{"formula": "BiVO4(010) (Pbcn)/Ca3VN3(100) (Cmcm) heterostructure", "xc": "r²SCAN+rVV10 with HSE06 band edges", "remark": "this method missed its lab check", "conduction offset (film less substrate) [eV]": -1.12}
{"formula": "Li2AgSn2", "sg": "I41/amd", "xc": "r²SCAN with spin–orbit coupling", "remark": "The undoped crystal's own electrons and holes change the coefficient by 10 μV/K or more up to 10²¹ per cm³ at 300 K, up to 10²¹ at 600 K and up to 10²¹ at 900 K, and the second set's often at heavier doping and lower temperature too. Those values hang on the overlap, and on giving electrons and holes the same relaxation time. r2SCAN can close a real gap", "undoped Seebeck coefficient with scattering by density of states (300 K) [μV/K]": -9}
{"formula": "Si(111) (Fd-3m)/Bi12GeO20(110) (I23) heterostructure", "xc": "r²SCAN+rVV10 with HSE06 band edges", "remark": "this method missed its lab check", "conduction offset (film less substrate) [eV]": -0.38}
{"formula": "Fe2NiIr", "sg": "Pmmm", "xc": "DFT (r2SCAN)", "field gradient's asymmetry (Fe)": 0.08}
{"formula": "SrZr4(PO4)6", "sg": "R-3", "case": "at 300 K", "xc": "DFT (r2SCAN)", "lattice thermal conductivity (a) [W/(m K)]": 1.2, "lattice thermal conductivity (b) [W/(m K)]": 1.2, "lattice thermal conductivity (c) [W/(m K)]": 1.2}
{"formula": "CaIrB", "sg": "Cmce", "xc": "DFT (r2SCAN)", "quadrupole coupling size (Ir) [MHz]": 1145, "highest NQR line (Ir) [MHz]": 578}
{"formula": "Y5Ir4Au", "sg": "P4/mmm", "case": "197Au Mössbauer spectrum", "xc": "DFT (r2SCAN)", "quadrupole splitting (Au) [mm/s]": 0.57, "field gradient Vzz (Au) [×10²¹ V/m²]": 5.40, "field gradient's asymmetry (Au)": 0.00}
{"formula": "CaNi4Ir", "sg": "Cmmm", "xc": "DFT (r2SCAN)", "quadrupole coupling size (Ir) [MHz]": 357, "highest NQR line (Ir) [MHz]": 188}
{"formula": "Y2CoZn16", "sg": "R3m", "xc": "DFT (r2SCAN)", "mean Bader basin volume (Y) [Å³]": 16.3, "mean Bader basin volume (Co) [Å³]": 14.5, "mean Bader basin volume (Zn) [Å³]": 15.2}
{"formula": "Ag2CdSnSe2S2", "sg": "C2", "xc": "r²SCAN+rVV10 and r²SCAN", "hole polaron mass [m_e]": 0.87}
{"formula": "Ba3ZnON2", "sg": "P4/mmm", "case": "F at the O position (FO), under the most favorable growth conditions for the defect", "xc": "r²SCAN with HSE06 band edges", "remark": "further charges may be stable", "formation energy with Fermi level in mid gap [eV]": -0.25}
{"formula": "Tl4Au6S5", "sg": "P31m", "case": "197Au Mössbauer spectrum", "xc": "r²SCAN+rVV10", "quadrupole splitting (Au) [mm/s]": -5.43, "field gradient Vzz (Au) [×10²¹ V/m²]": -51.0, "field gradient's asymmetry (Au)": 0.16}
{"formula": "WCrMn2Fe2Al2", "sg": "P-4m2", "xc": "r²SCAN with spin–orbit coupling", "orbital moments (spins along c, Mn) [μB]": 0.031, "orbital moments (spins along a, Cr) [μB]": -0.022, "orbital moments (spins along a, Mn) [μB]": 0.023}
{"formula": "GaNbO4", "sg": "C2/m", "case": "Nb on the Ga site (NbGa)", "xc": "r²SCAN with HSE06 band edges", "remark": "further charges may be stable", "zero phonon line (hole capture at charge +1) [eV]": 3.89, "relaxation energy (hole capture at charge +1) [eV]": 0.60, "mean phonon energy (hole capture at charge +1) [meV]": 90, "lower bound on the Huang Rhys factor (hole capture at charge +1)": 6.6, "classical barrier to nonradiative capture (hole capture at charge +1) [eV]": 4.55, "emission peak if radiative (hole capture at charge +1) [eV]": 3.29}
{"formula": "SrMoN3", "sg": "P1", "case": "N vacancy, site 1a at 0.65 0.38 0.68, in equilibrium with the phases into which the crystal would decompose", "xc": "r²SCAN with HSE06 band edges", "remark": "further charges may be stable", "formation energy with Fermi level at valence band top (charge +2) [eV]": -1.65}
{"formula": "GdSi/InGaP2(001) Schottky contact", "xc": "DFT (r2SCAN)", "interface energy [J/m²]": -0.87}
{"formula": "Ag3CoCl2F6", "sg": "P-1", "xc": "r²SCAN+U shifted to the HSE06 gap", "refractive index at long wavelengths": 2.48, "electronic permittivity": 6.30, "refractive index at 589 nm": 1.50, "direct absorption at 589 nm [per μm]": 12}
{"formula": "a-Zn20Sn20O60", "case": "Co at an interstitial site (Co_i), site-averaged", "xc": "DFT (r2SCAN)", "remark": "the same calculation in HSE06 failed its lab check; a learned potential made the glass", "transition level above valence band (+4/+3) [eV]": -0.35, "transition level above valence band (+3/+2) [eV]": 0.55}
{"formula": "Ti5VAu2", "sg": "P-4m2", "xc": "r²SCAN with spin–orbit coupling", "magnetic anisotropy constant [MJ/m³]": 0.21, "magnetic anisotropy energy [meV per magnetic atom]": 0.17}
{"formula": "Bi7O4(PO4)4", "sg": "P-1", "xc": "DFT (r2SCAN)", "net magnetic moment [μB/atom]": 0.00}
{"formula": "BiAsN", "sg": "C2/m", "xc": "r²SCAN+rVV10 shifted to the HSE06 gap", "remark": "The value of refractive_index_at_long_wavelengths lies beyond what a crystal can have, so it's doubtful; The value of electronic_permittivity lies beyond what a crystal can have, so it's doubtful", "refractive index at long wavelengths": 9.08, "refractive index at 589 nm": 1.04}
{"formula": "Sr2Pt2Sn", "sg": "Immm", "xc": "DFT (r2SCAN)", "field gradient's asymmetry (Sn)": 0.13}
{"formula": "zinc-blende AlAs", "sg": "F-43m", "case": "interstitial Al, in the growth that favours it most", "xc": "r²SCAN with HSE06 band edges", "formation energy with Fermi level at valence band top (charge +3) [eV]": 0.18, "formation energy with Fermi level at valence band top (charge +2) [eV]": 1.06, "formation energy with Fermi level at valence band top (charge +1) [eV]": 1.90}
{"formula": "SrIr4SnP2", "sg": "P4/mmm", "xc": "DFT (r2SCAN)", "field gradient Vzz (Ir) [×10²¹ V/m²]": 21.7, "field gradient's asymmetry (Ir)": 0.55}